First-principles data

Formula & System & Theory & Remark & Result \\
\hline
fifth transition state in the aqueous cleavage of the Si-O bond of Si(OH)3-OSn(OH)3 (a cluster model of a silicate of Sn) by H3PO4 & 3 further explicit waters, etchant at 1 mol/L, associative path; at this point: Si-O breaks & B3LYP-D4/C-PCM & - & length of the Si–O bond to the leaving group 2.227 Å; absolute value of the imaginary frequency 97 cm^-1 \\
first intermediate in the aqueous cleavage of the Si-O bond of Si(OSiH3)F2-OSiH3 (a cluster model of SiO2) by water (helped by F⁻) & 3 further explicit waters, etchant at 1 mol/L, associative path; at this point: adduct & B3LYP-D4/C-PCM & - & length of the Si–O bond to the leaving group 1.661 Å \\
fourth transition state in the aqueous cleavage of the Si-O bond of Si(CH2Cl)(OH)2-OSiH3 (a cluster model of a low-k film or a silane's monolayer) by HF with H3O⁺ & 3 further explicit waters, etchant at 1 mol/L, its parts already together, associative path; at this point: Si-O breaks & B3LYP-D4/C-PCM & the vibrations don't confirm a saddle & length of the Si–O bond to the leaving group 2.547 Å; absolute value of the imaginary frequency 10 cm^-1 \\
first transition state in the aqueous cleavage of the Si-O bond of Si(OH)3-OSiH3 (a cluster model of SiO2) by NH2OH (by its O) & 3 further explicit waters, etchant at 1 mol/L, associative path; at this point: Si-O forms & B3LYP-D4/C-PCM & - & length of the Si–O bond to the leaving group 1.666 Å; absolute value of the imaginary frequency 126 cm^-1; length of the forming Si–O bond 2.383 Å; entering group–reaction centre–leaving group angle 175 degrees \\
TS3 (Si(OH)$_{3}$-OSiH$_{3}$ + HF, Si–O cleavage path, SiO$_{2}$ cluster model, aq.) & 3 further explicit waters, etchant at 1 mol/L, associative path; at this point: Si-O breaks & B3LYP-D4/C-PCM & - & length of the Si–O bond to the leaving group 2.288 Å; absolute value of the imaginary frequency 138 cm^-1 \\
fifth transition state in the aqueous cleavage of the Si-O bond of Si(OH)F2-OSiH3 (a cluster model of SiO2) by two HF & 3 further explicit waters, etchant at 1 mol/L, its parts already together, associative path; at this point: H transfer & B3LYP-D4/C-PCM & - & length of the Si–O bond to the leaving group 1.816 Å; absolute value of the imaginary frequency 506 cm^-1 \\
first transition state for hydrolysis of the Si-O bond of the SiO$_{2}$ cluster model Si(OH)$_{3}$-OSi(OH)$_{3}$ in aqueous solution & 4 further explicit waters, in pure water, associative path; at this point: Si-O forms and 2 H transfers & B3LYP-D4/C-PCM & - & length of the Si–O bond to the leaving group 1.741 Å; absolute value of the imaginary frequency 495 cm^-1; length of the forming Si–O bond 1.808 Å; entering group–reaction centre–leaving group angle 176 degrees \\
second transition state in the aqueous cleavage of the Si-O bond of Si(OH)3-OTi(OH)3 (a cluster model of a silicate of Ti) by water & 3 further explicit waters, in pure water, associative path; at this point: Si-O breaks & B3LYP-D4/C-PCM & - & length of the Si–O bond to the leaving group 2.225 Å; absolute value of the imaginary frequency 169 cm^-1 \\
the first intermediate in the aqueous cleavage of the Si-O bond of SiF3-OSi(OH)3 (a cluster model of SiO2) by OH⁻ & 3 further explicit waters, etchant at 1 mol/L, associative path; at this point: adduct & B3LYP-D4/C-PCM & - & length of the Si–O bond to the leaving group 1.641 Å \\
the first transition state in the aqueous cleavage of the Si-O bond of Si(OH)3-OSiH3 (a cluster model of SiO2) by water & 4 further explicit waters, in pure water, associative path; at this point: Si-O forms and 2 H transfers & B3LYP-D4/C-PCM & - & length of the Si–O bond to the leaving group 1.747 Å; absolute value of the imaginary frequency 521 cm^-1; length of the forming Si–O bond 1.814 Å; entering group–reaction centre–leaving group angle 177 degrees \\
first intermediate in the aqueous cleavage of the Si-O bond of SiF3-OAs(OH)2 (a cluster model of arsenic-doped oxide) by HF & 3 further explicit waters, etchant at 1 mol/L, associative path; at this point: adduct & B3LYP-D4/C-PCM & - & length of the Si–O bond to the leaving group 1.655 Å \\
second transition state in the aqueous cleavage of the Si-O bond of Si(OSiH3)2(SiH3)-OSiH3 (a cluster model of silicon's native oxide) by F⁻ & 3 further explicit waters, etchant at 1 mol/L, associative path; at this point: Si-O breaks & B3LYP-D4/C-PCM & - & length of the Si–O bond to the leaving group 2.500 Å; absolute value of the imaginary frequency 63 cm^-1 \\
second transition state in the aqueous cleavage of the Si-O bond of Si(CH3)(OH)2-OSiH3 (a cluster model of a low-k organosilicate) by NH2OH (by its O) & 3 further explicit waters, etchant at 1 mol/L, associative path; at this point: Si-O breaks & B3LYP-D4/C-PCM & - & length of the Si–O bond to the leaving group 2.565 Å; absolute value of the imaginary frequency 67 cm^-1 \\
transition state of the gas-phase reaction Al(CH3CH(CH3)O)(CH3)2 + Si(NH2)(OSiH3)3 → Al(CH3)2(NH2) + Si(OSiH3)3(OCH(CH3)2) & singlet path, step 1 of 2; second reactant: a molecular model of an amino group on oxide; surface modeled: silicon oxynitride & ωB97X-D3(BJ) & - & separation of the silicon and oxygen atoms between which the reaction forms a bond 2.37 Å; Si-O MBO (bond formed on reaction) 0.21 \\
second transition state in the aqueous cleavage of the Si-O bond of Si(OH)3-OSi(OH)F2 (a cluster model of SiO2) by acid hydrolysis with H3O⁺ & 3 further explicit waters, etchant at 1 mol/L, associative path; at this point: H transfer & B3LYP-D4/C-PCM & - & length of the Si–O bond to the leaving group 1.870 Å; absolute value of the imaginary frequency 398 cm^-1 \\
TS3 (Si(OH)F$_{2}$-OSiH$_{3}$ + HF, Si–O cleavage path, SiO$_{2}$ cluster model, aq.) & 3 further explicit waters, etchant at 1 mol/L, associative path; at this point: Si-O breaks & B3LYP-D4/C-PCM & - & length of the Si–O bond to the leaving group 2.483 Å; absolute value of the imaginary frequency 80 cm^-1 \\